DFT results

zinc-blende Si₀.₅Ge₀.₅ (space group F4̄3m, no. 216), +2.25% [110] uniaxial strain by MS2 => E(ε) − E(0) 5.333 meV/atom, uniaxial stress σ (positive in tension) 3.419 GPa
ordered PbSe₀.₂₅Te₀.₇₅ (space group P4/mmm, no. 123), ε_biax = +3% in the (110) plane by GFN1-xTB (tight binding) => E(ε) − E(0) 43.84 meV/atom, average in-plane normal stress (+ tensile, − compressive) 7.383 GPa
Ag2InBS4 (space group I-4), +3% biaxial strain in the (001) plane, other dimensions held by rMS-RPBEl => E(ε) − E(0) 14.20 meV/atom, average in-plane normal stress (+ tensile, − compressive) 3.516 GPa
rock-salt CdS (space group Fm-3m), +1% biaxial strain in the (111) plane by MACE-MPA-0 (machine-learned potential) => E(ε) − E(0) 1.470 meV/atom, average in-plane normal stress (+ tensile, − compressive) 1.117 GPa